First-principles data

At the HSE06 level, Sr on Hf's site next to Ta on Hf's site in HfO2 (space group Pca21) (remark: some electrons of Sr_Hf–Ta_Hf(-4) may be the host's own; some electrons of Sr_Hf–Ta_Hf(-5) may be the host's own; Sr_Hf–Ta_Hf(-5) may not be converged) shows a (-4/-5) CTL above the VBM of 5.70 eV and a (-4/-5) CTL below the CBM of 0.38 eV.

According to HSE06, the point defect V(Al) in Al2Se3 (space group Cc) (site 4a at 0.16 0.4 0.49) has a (+2/+1) CTL above the VBM of 0.03 eV, a (+2/+1) CTL below the CBM of 2.87 eV, a (+1/-1) CTL above the VBM of 0.38 eV, a (+1/-1) CTL below the CBM of 2.51 eV, a (-1/-3) CTL above the VBM of 1.37 eV and a (-1/-3) CTL below the CBM of 1.52 eV.